| crystal | symmetry | method | result |
|---|---|---|---|
| tetragonal caesium tin bromide | - | r²SCAN+rVV10 | theoretical electronic band gap 0.64 eV |
| lithium orthothiostannate | P4₂/nmc | GGA-PBEsol | atomic volume 20.3 Å³ per atom |